Simulation summary

Li₃BO₃ (space group R3m) was studied in DFT-PBE, where its magnetization M equals 0.00 μ_B/atom.